Calculated properties

Compound	Symmetry	Functional	Result
monoclinic ScBi2K3Se6	C2/m, No. 12	r²SCAN+rVV10	Se 4p orbital occupancy per atom 4.9; DOS-weighted average of E − E_VBM over occupied Se 4p states -1.74 eV
orthorhombic EuB4O7	Pmn21, No. 31	r2SCAN	Eu 5d orbital occupancy per atom 0.7; DOS-weighted average of E − E_VBM over occupied Eu 5d states -7.09 eV; Eu 4f orbital occupancy per atom 7.0; DOS-weighted average of E − E_VBM over occupied Eu 4f states -0.07 eV; B 2p orbital occupancy per atom 0.8; DOS-weighted average of E − E_VBM over occupied B 2p states -10.02 eV